Computed values

Calculations on AgPS2 in R-3 with r2SCAN yield a phonon free energy F_ph(50 K) of 38 meV/atom, a phonon free energy F_ph(100 K) of 33 meV/atom, a phonon free energy F_ph(200 K) of 13 meV/atom, a phonon free energy F_ph(298 K) of -17 meV/atom, a phonon free energy F_ph(600 K) of -151 meV/atom and a phonon free energy F_ph(1000 K) of -386 meV/atom.
With r2SCAN+U, we obtain for SrCaCo(PO4)2 in P-1 (at 300 K) an ω at 50% κ_ph accumulation of 52 cm^-1 and an ω at 90% κ_ph accumulation of 170 cm^-1.
With r2SCAN, we obtain for Co3Al3Si4 in Im-3m a Drude plasma frequency of 3.4 eV, an rms Fermi velocity √⟨v_F²⟩ of 0.49 ×10⁶ m/s, a logarithmic moment ω_ln of the Eliashberg function of 23 meV, an Allen–Dynes root-mean-square phonon frequency ω_2 of 30 meV, a product λ⟨ω²⟩ of electron-phonon coupling strength and mean-square phonon energy of 290 meV² and a phonon energy at 50% of the integrated e-ph coupling strength λ of 27 meV.
With HSE06 + spin-orbit coupling, we obtain for holes in RbAlO2 in Fd-3m a Seebeck coefficient α for a doping density of 1e+18/cm³ at 600 K of 810 uV/K, a Seebeck coefficient α for a doping density of 1e+19/cm³ at 600 K of 612 uV/K, a Seebeck coefficient α for a doping density of 1e+20/cm³ at 600 K of 413 uV/K and a Seebeck coefficient α for a doping density of 1e+21/cm³ at 600 K of 215 uV/K.
With r2SCAN, we obtain for Nd3NiAlS7 in P63 (at 300 K) an ω at 50% κ_ph accumulation of 37 cm^-1 and an ω at 90% κ_ph accumulation of 85 cm^-1.
With HSE06 + spin-orbit coupling, we obtain for Nb3S5 in P1 a Seebeck coefficient at zero doping and 300 K with 1/τ(E) ∝ DOS(E) of 31 uV/K, a Seebeck coefficient at zero doping and 600 K with 1/τ(E) ∝ DOS(E) of 47 uV/K and a Seebeck coefficient at zero doping and 900 K with 1/τ(E) ∝ DOS(E) of 58 uV/K.
With r2SCAN+rVV10, we obtain for Ag2HgSiTe2Se2 in Fmm2 an E_above_hull of 77 meV/atom, a cohesive energy of 2.97 eV/atom, a mass density of 6.31 g/cm^3 and a formation energy E_f calculated with spin–orbit coupling (SOC) of -0.181 eV/atom.
Calculations on HgCd2Te3 in Cc with r2SCAN + spin-orbit coupling (remark: The undoped crystal's own electrons and holes change the coefficient by 10 μV/K or more up to 10¹⁸ per cm³ at 600 K and up to 10¹⁹ at 900 K, and the second set's often at heavier doping and lower temperature too. Those values, of which some even have their sign reversed, hang on the gap, and on giving electrons and holes the same relaxation time. r2SCAN usually makes a gap too narrow. HSE06 gives these bands a gap of 0.72 eV) yield a thermoelectric power of the undoped crystal at room temperature of -507 uV/K, a thermoelectric power of the undoped crystal at 600 K of -247 uV/K and a thermoelectric power of the undoped crystal at 900 K of -164 uV/K.
Calculations on ordered PbZr0.25Ti0.75O3 in I4mm with r2SCAN (remark: signs depend on the cell's orientation) yield a lattice contribution to the linear electro-optic coefficient r51 of -22.4 pm/V, a lattice contribution to the linear electro-optic coefficient r13 of -5.81 pm/V and a lattice contribution to the linear electro-optic coefficient r33 of -3.92 pm/V.
With r2SCAN, we obtain for CaCu5-type YFe5 in P6/mmm a first moment of the normalized yttrium partial phonon density of states of 139 cm^-1 and a first moment of the normalized iron partial phonon density of states of 185 cm^-1.
With r2SCAN, we obtain for Hf2Au in I4/mmm a Drude plasma frequency in the a direction of 4.1 eV and a c-axis plasma frequency of 3.2 eV.
Calculations on LaPdTl in P-62m with PBEsol + spin-orbit coupling yield a Drude plasma frequency of 2.9 eV, an rms Fermi velocity √⟨v_F²⟩ of 0.31 ×10⁶ m/s, a total density of states at E_F (spin up + spin down) of 0.79 per eV per atom, a dimensionless electron–phonon coupling (EPC) strength λ of 0.56, a transport EPC parameter of 0.58 and a phonon energy at which the cumulative transport electron-phonon coupling reaches half its total of 9.4 meV.